* intermetallic Ti₂ZnGa (P4/mmm), +3.6% biaxial strain in the (001) plane, other dimensions held: rSCAN density of states N(E) averaged over approximately EF ± 0.2 eV 0.873 states/eV per atom, strain energy per atom 28.42 meV per atom, average in-plane stress (tensile positive) 7.691 GPa
* TiSTe (P3m1): TASK density of states N(E) averaged over approximately EF ± 0.2 eV 0.325 states/eV per atom
* Cu₂NiCoLa₂Si₄ (P4mm): DFT-PBEsol (remark: doubtful) density of states N(E) averaged over approximately EF ± 0.2 eV 0.539 states/eV per atom
* Rh8Fe (I4/mmm): DFT-PBEsol density of states N(E) averaged over approximately EF ± 0.2 eV 1.255 states/eV per atom, spin polarization near the Fermi level 17.03 %, highest spin magnetic moment among all atomic sites 2.475 Bohr magnetons
* intermetallic AgInSn (F-43m): vdW-DF3-opt1 density of states N(E) averaged over approximately EF ± 0.2 eV 0.371 states/eV per atom, mean Fermi velocity ⟨vF⟩ 9.470 10⁵ m/s, elastic stiffness coefficient c11 52.96 GPa, elastic stiffness coefficient c12 57.54 GPa, elastic stiffness coefficient c44 -6.65 GPa
* WMn₂AlB₄ (tungsten manganese aluminum boride) (Pmmm), on the lattice of CrMn2AlB4: DFT-r2SCAN density of states N(E) averaged over approximately EF ± 0.2 eV 0.292 states/eV per atom, spin polarization near the Fermi level 8.13 %, G_Hill 219.3 GPa, polycrystalline Young's modulus (Hill) 546.9 GPa, highest spin magnetic moment among all atomic sites 1.537 Bohr magnetons, Poisson's ratio (Voigt–Reuss–Hill average) 0.247
* intermetallic Mg₄Au₃Sn (R-3m): DFT-PBEsol density of states N(E) averaged over approximately EF ± 0.2 eV 0.304 states/eV per atom
* copper indium diselenide (R-3m), -1.5% biaxial strain in the (0001) plane: mBEEF density of states N(E) averaged over approximately EF ± 0.2 eV 0.454 states/eV per atom, mean Fermi velocity ⟨vF⟩ 4.444 10⁵ m/s
* Fe4CoSi2 (R-3m): BEEF-vdW density of states N(E) averaged over approximately EF ± 0.2 eV 0.470 states/eV per atom, spin polarization near the Fermi level 5.04 %, highest spin magnetic moment among all atomic sites 2.291 Bohr magnetons
* TaC₂ (tantalum carbide) (P6/mmm), on the lattice of TaB2: SCAN density of states N(E) averaged over approximately EF ± 0.2 eV 0.450 states/eV per atom, mean Fermi velocity ⟨vF⟩ 8.436 10⁵ m/s
* Au2AsSe (R-3m): r2SCAN+SOC density of states N(E) averaged over approximately EF ± 0.2 eV 0.428 states/eV per atom, mean Fermi velocity ⟨vF⟩ 8.255 10⁵ m/s
* intermetallic V₄CrMn (P4/mmm), +2.4% biaxial strain in the (100) plane, other dimensions held: DFT-HSE06 density of states N(E) averaged over approximately EF ± 0.2 eV 0.546 states/eV per atom
* NbW2S3Te3 (Cm), -1.2% biaxial strain in the (100) plane: optB88-vdW density of states N(E) averaged over approximately EF ± 0.2 eV 0.416 states/eV per atom
* NaZr₂Cl₆ (sodium zirconium chloride) (P-31m): DFT (LDA) density of states N(E) averaged over approximately EF ± 0.2 eV 0.950 states/eV per atom
* rhombohedral bismuth: DFT-HSE06 (remark: doubtful: the k-mesh, or the interpolation on it, may be too coarse) density of states N(E) averaged over approximately EF ± 0.2 eV 0.046 states/eV per atom
* intermetallic MoIr₂ (P6/mmm), on the lattice of MoNi2: rMGGAC density of states N(E) averaged over approximately EF ± 0.2 eV 0.687 states/eV per atom
* La₂NiCuGe₂ (lanthanum nickel copper germanide) (P-6m2), +2% biaxial strain in the (0001) plane: BEEF-vdW density of states N(E) averaged over approximately EF ± 0.2 eV 0.887 states/eV per atom
* intermetallic AgPtAu₆ (I4/mmm), on the lattice of MgPtAu6: DFT-PBEsol density of states N(E) averaged over approximately EF ± 0.2 eV 0.345 states/eV per atom, G_Hill 28.21 GPa, polycrystalline Young's modulus (Hill) 80.45 GPa, elastic stiffness coefficient c11 204.9 GPa, elastic stiffness coefficient c12 179.2 GPa, elastic stiffness coefficient c13 165.4 GPa
* MgFe₂B₂ (magnesium iron boride) (I4/mmm): LDA (VWN) (remark: not the ground state) density of states N(E) averaged over approximately EF ± 0.2 eV 0.554 states/eV per atom, spin polarization near the Fermi level -56.39 %, highest spin magnetic moment among all atomic sites 1.168 Bohr magnetons
* Hf2TaS4Se2 (Cm), on the lattice of Hf2VS4Se2: r2SCAN+D3(BJ) density of states N(E) averaged over approximately EF ± 0.2 eV 0.289 states/eV per atom
* ordered In₀.₈Ga₀.₂Sb (R-3m): DFT-PBEsol density of states N(E) averaged over approximately EF ± 0.2 eV 0.571 states/eV per atom
* intermetallic Mg₂Au₃Ag₄ (C2/m): DFT-r2SCAN density of states N(E) averaged over approximately EF ± 0.2 eV 0.231 states/eV per atom
* intermetallic Re₂CrMn₃ (R-3m): TM density of states N(E) averaged over approximately EF ± 0.2 eV 0.754 states/eV per atom
* intermetallic ScHfIrCo (F-43m), +2% biaxial strain in the (110) plane, other dimensions held: DFT (LDA) density of states N(E) averaged over approximately EF ± 0.2 eV 0.760 states/eV per atom, mean Fermi velocity ⟨vF⟩ 3.695 10⁵ m/s, spin polarization near the Fermi level -8.02 %, highest spin magnetic moment among all atomic sites 0.518 Bohr magnetons, strain energy per atom 14.63 meV per atom, average in-plane stress (tensile positive) 7.512 GPa
* Heusler PbPd₂Dy: DFT-PBEsol density of states N(E) averaged over approximately EF ± 0.2 eV 2.401 states/eV per atom, mean Fermi velocity ⟨vF⟩ 1.288 10⁵ m/s, spin polarization near the Fermi level -79.43 %, highest spin magnetic moment among all atomic sites 4.727 Bohr magnetons
* MnNiSi₄ (manganese nickel silicide) (P4/mmm): DFT (LDA) density of states N(E) averaged over approximately EF ± 0.2 eV 0.441 states/eV per atom
* intermetallic Sc₄PtPd₂Zn (R-3m): DFT-PBEsol density of states N(E) averaged over approximately EF ± 0.2 eV 0.766 states/eV per atom, G_Hill 34.31 GPa, polycrystalline Young's modulus (Hill) 93.83 GPa, elastic stiffness coefficient c11 175.4 GPa, elastic stiffness coefficient c12 94.51 GPa, elastic stiffness coefficient c13 84.44 GPa
* intermetallic Ni₇Ag (Fmm2): mBEEF density of states N(E) averaged over approximately EF ± 0.2 eV 0.680 states/eV per atom, spin polarization near the Fermi level -59.60 %, highest spin magnetic moment among all atomic sites 0.826 Bohr magnetons
* WNbS₄ (tungsten niobium sulfide) (P-6m2): HSE06+D3(BJ) density of states N(E) averaged over approximately EF ± 0.2 eV 0.326 states/eV per atom
* intermetallic BaRhIrSn₂ (I-4m2), +2.4% biaxial strain in the (100) plane, other dimensions held: DFT (LDA) density of states N(E) averaged over approximately EF ± 0.2 eV 0.482 states/eV per atom
* Ru₃Ga₂B₂ (ruthenium gallium boride) (Cmmm), +3.6% uniaxial strain along [001]: r2SCAN+SOC density of states N(E) averaged over approximately EF ± 0.2 eV 0.510 states/eV per atom
* Hf2Ge (I4/mcm), +0.8% biaxial strain in the (110) plane: EV93 (remark: doubtful) density of states N(E) averaged over approximately EF ± 0.2 eV 0.383 states/eV per atom